Calculated properties

## InGa4Sb5 (11-20) in No. 160, t_film = 4.4 Å
GGA-PBEsol results
E_vac − E_VBM: 4.83 eV

## orthorhombic OsB2 in No. 59, Mn substitutional on Os, 1 out of 8
GGA-PBE results
remark: doubtful: it includes the strain energy of another functional's geometry
substitution energy E_sub: -0.67 eV